c-silicon, F interstitial defect adjacent to an O interstitial defect, charge +1, atom: F with 2 Si at 1.72 to 1.82 Å, part of the defect by HSE06 ΔSCF on r2SCAN geometries (remark: such values missed their lab check, which had only other elements; one k-point can split like atoms by about 0.3 eV) => F 1s BE shift referenced to the F_i defect with charge +1 -0.03 eV